Simulation summary

a single Ar atom on a freestanding 1H-MoSe$_2$ monolayer with one Se vacancy in the top surface (weakly bound on the upper side, at its physisorption minimum) was studied in HSE06-D3(BJ) on r2SCAN+rVV10 geometries, where its calculated zone-center energy gap in a periodic sheet of 80 atoms equals 1.59 eV.